Calculated properties

PBEsol on HSE06 geometries run on HfZrO4 (Pc), Al on Zr's site next to F on O's site, polar orthorhombic phase, Hf and Zr in alternate (001) planes, charge -1, spin 1/2, on the O site with 1 Hf and 2 Zr at a mean 2.11 Å, about C1 symmetry, nucleus: Zr with 7 O at 2.06 to 2.29 Å, 3.49 Å from the atom with the most spin (remark: hardly checked against measurements for such a metal; much of the isotropic part may be the PAW potential's error; the isotropic part is numerically unsure by about 3 MHz; the orbital term is left out, and may be large; the isotropic part lacks core polarization) finished: a_iso(⁹¹Zr) = 11.8 MHz
PBEsol on HSE06 geometries run on m-zirconium dioxide, complex of Zr-site Y and H at an interstitial site, charge +1, spin 1/2, about C1 symmetry, nucleus: Zr with 7 O at 2.06 to 2.31 Å, 2.13 Å from the atom with the most spin (remark: a lower, rearranged state exists; the isotropic part is numerically unsure by about 3 MHz; the isotropic part lacks core polarization) finished: a_iso(⁹¹Zr) = 5.74 MHz